Within HSE06, BeCs$_4$AsP in R3m, no. 160 is found to have a Θ$_D$ (elastic) of 125.9 K.

Y4SnSbSe2 in P2/m was studied in HSE06, where its Θ$_D$ (elastic) equals 295.7 K.

Within SevenNet-0 (machine-learned potential), InAl$_2$YN$_4$ in C2/m, no. 12 is found to have a Θ$_D$ (elastic) of 556.2 K.

Within PBEsol, K3Sb2 in C2/c is found to have a Θ$_D$ (elastic) of 150.3 K.

Within SevenNet-l3i5 (machine-learned potential), Cs2AlHF4 in P4/mmm is found to have a Θ$_D$ (elastic) of 231.0 K.

Within PET-OMat-S (machine-learned potential), RuFe$_2$Cr$_{12}$ in I4/m, no. 87 is found to have a Θ$_D$ (elastic) of 533.8 K.

AuRuIr$_2$Ca$_2$ in C2/m, no. 12 was studied in r2SCAN, where its Θ$_D$ (elastic) equals 282.9 K.

LuYLa$_2$O$_4$Te$_2$ in Amm2, no. 38 was studied in HSE06, where its Θ$_D$ (elastic) equals 249.2 K.

Within PET-OMAD-S (machine-learned potential), NbTaTe$_8$ in P422, no. 89 is found to have a Θ$_D$ (elastic) of 198.4 K.

Within r2SCAN, SrCaPd2P2 in Pmm2 is found to have a Θ$_D$ (elastic) of 310.9 K.

TlLaCu2Cl6 in R-3 was studied in PET-MAD-S 1.6 (machine-learned potential), where its Θ$_D$ (elastic) equals 86.68 K.

InRh$_2$La$_2$ in Cmce, no. 64 was studied in SevenNet-l3i5 (machine-learned potential) (remark: doubtful: it relaxed to a cell whose proportions differ from the given one's by over 8%), where its Θ$_D$ (elastic) equals 151.7 K.